Formula	Case	Method	Remark	O K-edge absorption onset at a cross section of 0.25 Mb [eV]	O K-edge XAS intensity-weighted average energy (IWAE, 528–548 eV) [eV]	Energy of the 1st of 3 peaks in the oxygen K-edge X-ray absorption spectrum [eV]	O K-edge photoabsorption peak location (no. 2 of 3) [eV]	Photon energy at the 3rd of 3 O K-edge absorption maxima [eV]
InGaZnO4 in a low-density amorphous state at 5.24 g/cm³	O atom (neighbours Ga at 1.85 Å (which has 4 O), Zn at 1.87 Å (3 O), Zn at 1.99 Å (4 O)), defect-free, quenched sample 3, 1 eV broadening, energy scale calibrated to ZnO's measured peak	LAK with a full core hole on r2SCAN geometries	such values missed their lab check; a learned potential made the glass	531.89	538.56	535.1	539.2	545.7
amorphous In-Ga-Zn oxide (In:Ga:Zn = 2:1:2)	O atom (neighbours In at 2.11 Å (which has 5 O), In at 2.18 Å (6 O), In at 2.18 Å (6 O), In at 2.46 Å (6 O)), defect-free, quenched sample 2, 1 eV broadening, energy scale calibrated to ZnO's measured peak	r2SCAN with half a core hole	such values missed their lab check; a learned potential made the glass	531.37	538.11	533.5	537.3	539.2